{"compound": "CdHgCa₁₄O₁₆", "space_group": "P4/mmm, tetragonal", "system": "yttrium substitutional on calcium (Y_Ca)", "method": "r²SCAN, against HSE06's band edges", "donor level below the CBM [eV]": 0.57, "distance of the deepest charge transition level from the closer band edge [eV]": 0.57}
{"compound": "brookite (TiO₂)", "system": "interstitial lithium (Liᵢ)", "method": "r²SCAN, against HSE06's band edges", "donor level below the CBM [eV]": 0.13, "distance of the deepest charge transition level from the closer band edge [eV]": 0.13}
{"compound": "V₄Sr₇Te₁₂O₄₁", "space_group": "P-1, triclinic", "system": "titanium substitutional on vanadium (Ti_V)", "method": "r²SCAN, against HSE06's band edges", "donor level below the CBM [eV]": 2.35, "acceptor level position above E_v [eV]": 1.64, "distance of the deepest charge transition level from the closer band edge [eV]": 1.64}
{"compound": "Ag2CdSnTe3S", "space_group": "Cm", "system": "interstitial Cu", "method": "a hydrogen-like model (on r²SCAN+rVV10's band mass)", "remark": "a hydrogen-like estimate", "donor level below the CBM [eV]": 0.01, "distance of the deepest charge transition level from the closer band edge [eV]": 0.01}
{"compound": "PtN₂", "space_group": "Pa-3, cubic", "system": "copper substitutional on platinum (Cu_Pt)", "method": "r²SCAN, against HSE06's band edges", "donor level below the CBM [eV]": 1.75, "acceptor level position above E_v [eV]": 0.84, "distance of the deepest charge transition level from the closer band edge [eV]": 0.84}
{"compound": "MgLa₂O₂Se₂", "space_group": "P-4m2, tetragonal", "system": "arsenic substitutional on selenium (As_Se)", "method": "r²SCAN, against HSE06's band edges", "donor level below the CBM [eV]": 2.55, "acceptor level position above E_v [eV]": 1.54, "distance of the deepest charge transition level from the closer band edge [eV]": 1.54}
{"compound": "ordered Mg₀.₂₅Cd₀.₇₅Te", "space_group": "P-43m, cubic", "system": "interstitial aluminum (Alᵢ)", "method": "a hydrogen-like model (on r²SCAN+rVV10's band mass)", "remark": "a hydrogen-like estimate", "donor level below the CBM [eV]": 0.02}
{"compound": "ordered Bi₂Se₀.₅S₂.₅", "space_group": "C2/m, monoclinic", "system": "interstitial silver (Agᵢ)", "method": "a hydrogen-like model (on r²SCAN+rVV10's band mass)", "remark": "a hydrogen-like estimate", "donor level below the CBM [eV]": 0.00}